Computed values

a-HfO2 dielectric layer contacted on both sides by TiN(001), interface 2 / LAK (remark: one small model of the interface; the same calculation in HSE06 failed its lab check on electron barriers) / hole injection barrier from the electrode Fermi level into the oxide valence band 3.86 eV
2H-WSe2, silicon replacing selenium, in the growth that favours it most, with chemical potentials relative to the elements of -0.5 eV for Si and -0.92 eV for Se / r2SCAN+rVV10 with HSE06 band edges (remark: not checked against measurements) / formation energy (charge 0, Fermi level at VBM) 2.67 eV / formation energy (charge -1, Fermi level at VBM) 3.20 eV / formation energy (charge -2, Fermi level at VBM) 4.51 eV / formation energy for EF in the middle of the band gap 2.45 eV
RuF2⁺ + O + 2e⁻ channel in electron ionization of gaseous RuOF2 / CCSD(T)//ωB97X-D3(BJ) (remark: not checked against measurements; some of this molecule's thresholds have a large triples correction) / thermochemical threshold at 0 K 14.76 eV
clean amorphous InGaZnO4, surface O atom (bonded to Ga, and to Si of the adsorbate; 0.3 Å above the adsorbate-free surface's top heavy atom) beside reacted SiH(NMe2)3 (split into C6H18N3Si (on O and Zn) and H (on Ga)), coverage 0.86 per nm² / PBEsol ΔSCF on r2SCAN+rVV10 geometries (remark: its lab check passed, but had no case like this; one small patch, and a learned potential made the glass; other products may be lower) / O 1s core ionization energy (relative to the vacuum level of the surface with no adsorbate, calibrated using one experimental peak) 536.94 eV / O 1s core-level shift with respect to the substrate line 0.85 eV
single gas-phase pair of neutral N and Ru atoms, lowest electronic state found, relative to the separate atoms / scalar-relativistic Hartree-Fock (remark: not checked against measurements) / pair interaction energy at an interatomic distance of 0.45 Å 851.0 eV / pair interaction energy at an interatomic distance of 0.5 Å 632.8 eV / pair interaction energy at an interatomic distance of 0.6 Å 356.1 eV / pair interaction energy at an interatomic distance of 0.7 Å 195.3 eV / pair interaction energy at an interatomic distance of 0.8 Å 106.0 eV / pair interaction energy at an interatomic distance of 0.9 Å 57.57 eV
perovskite SrTiO3 with 4 Sr replaced by Ba in a supercell of 8 formula units, one quasi-random cell, (110) film at +2% biaxial strain, space group Cc / GGA-PBEsol (remark: not checked against measurements; for one orientation of the dopants) / energy cost of straining the stress-free cell 38.6 meV per formula unit / mean in-plane stress (positive for tension) 4.9 GPa
RuF3 adsorbed on I-precovered (4.7 nm⁻²) Al-terminated RuAl(100), 1.07 nm² cell / r2SCAN+rVV10//rev-vdW-DF2 (remark: the same calculation in rev-vdW-DF2 missed its lab check on clean surfaces; an adsorbed state may be short-lived) / ΔE_ads relative to the clean surface (positive = weaker adsorption) -0.39 eV
single Cr atom on unsupported graphene with a six-carbon hole (one ring) functionalized with F, one per rim atom on all 6 rim atoms, at the transition state for passing through / r2SCAN+rVV10 / sheet deformation energy 2.04 eV
the gas-phase oxidative addition Ru(tmm)(CO)2 + HI → RuH(tmm)I(CO)2, tmm: trimethylenemethane / r2SCAN-D4 on a saddle from the learned potential OrbMol-v2 (remark: not checked against measurements; DFT didn't confirm this saddle) / transition-state electronic energy relative to the separated reactants (triplet path) 87.3 kJ/mol
rutile SnO2, hydrogen interstitial adjacent to gallium replacing tin, in its lowest form at each charge / DD-r2SCAN (remark: not checked against measurements) / (+/0) CTL above the VBM 0.89 eV / pressure coefficient of the (+1/0) transition level relative to the valence band maximum -8 meV/GPa / linear pressure coefficient of E_CBM − ε(+1/0) 62 meV/GPa
Ba2Nb5O9 (space group P4/mmm, #123), r2SCAN structure / PBEsol + Boltzmann transport with a constant mean free path (remark: not checked against measurements) / orbital magnetoresistance with the field perpendicular to the current (three-axis average, field × mean free path = 100 T nm) 0.87 % / orbital magnetoresistance with the field perpendicular to the current (three-axis average, field × mean free path = 1000 T nm) 49 % / orbital contribution to the longitudinal magnetoresistance at Bλ = 100 T nm, averaged over x, y and z 0.10 % / orbital contribution to the longitudinal magnetoresistance at Bλ = 1000 T nm, averaged over x, y and z 1.2 %
reaction Rh(hfac)(CO)2(g) + 1/2 SiH4(g) → Rh(s) + 1/2 SiH3OC(CF3)(CHC(CF3)(O))(g) + 1/2 Hhfac(g) + 2 CO(g), Hhfac: hexafluoroacetylacetone (enol), hfac: hexafluoroacetylacetonate / ωB97M-V with measured sublimation enthalpies (remark: this method missed its lab check) / reaction enthalpy at 298 K -0.10 eV